Simulation summary

According to rev-vdW-DF2, Pb8S3Se5 (Pm) (-1.6% biaxial strain in the (001) plane) has a lattice constant a of 4.237 Å, a lattice constant b of 8.472 Å, a lattice constant c of 12.26 Å, a density of 8.110 g/cm³, a mean distance to the nearest neighbour of 2.968 Å and a shortest distance from Pb to its first shell of neighbours of 2.931 Å.

At the PBEsol level, Mn5Si3 (P63/mcm, hexagonal) shows a lattice constant a of 6.680 Å, a lattice constant c of 4.543 Å, a density of 6.789 g/cm³, a mean distance to the nearest neighbour of 2.288 Å, a shortest distance from Si to its first shell of neighbours of 2.293 Å and a longest distance from Si to its first shell of neighbours of 2.679 Å. As measured, it has a = 6.91, c = 4.81 Å (D8_8) and a density of 6.02 g/cm³ (X-ray).

According to r²SCAN, Au3CuSn4 (P2/m) (-2% uniaxial strain along [001]) has a lattice constant a of 5.482 Å, a lattice constant b of 4.382 Å, a lattice constant c of 7.270 Å, a density of 10.74 g/cm³, a mean distance to the nearest neighbour of 2.746 Å and a shortest distance from Sn to its first shell of neighbours of 2.750 Å.

According to PBEsol, a sheet of Bi2Sb2Se3Te3 has a lattice constant a of 4.163 Å, a lattice constant b of 7.217 Å, a mean distance to the nearest neighbour of 2.911 Å and a height between the outermost atoms of 7.303 Å.

At the PBE level, silicon dioxide (P6222, hexagonal) (2 GPa) shows a lattice constant a of 5.101 Å, a lattice constant c of 5.594 Å, a density of 2.374 g/cm³, a mean distance to the nearest neighbour of 1.627 Å, a shortest distance from Si to its first shell of neighbours of 1.627 Å and a longest distance from Si to its first shell of neighbours of 1.627 Å. As measured, SiO2 (β-quartz, P6222) at ambient pressure has a = 4.997, c = 5.458 Å (high-temperature phase, listed with 575 C) and a density of 2.533 g/cm³.

According to r²SCAN, TiVSi4 (F222) (-2% biaxial strain in the (100) plane) has a lattice constant a of 4.696 Å, a lattice constant b of 7.929 Å, a lattice constant c of 8.238 Å, a density of 4.572 g/cm³, a mean distance to the nearest neighbour of 2.453 Å and a shortest distance from Si to its first shell of neighbours of 2.445 Å.

At the PBE level, HfZr3O8 (P-4m2, tetragonal) (-1% axial strain in the [001] direction) shows a lattice constant a of 3.620 Å, a lattice constant c of 10.44 Å, a density of 7.042 g/cm³, a mean distance to the nearest neighbour of 2.080 Å, a shortest distance from O to its first shell of neighbours of 2.077 Å and a longest distance from O to its first shell of neighbours of 2.083 Å.

At the PBEsol level, Ga7AlP6Sb2 (Pm, monoclinic) shows a lattice constant a of 9.457 Å, a lattice constant b of 3.951 Å, a lattice constant c of 9.457 Å, a density of 4.444 g/cm³, a mean distance to the nearest neighbour of 2.388 Å and a β of the conventional cell of 92.86 °.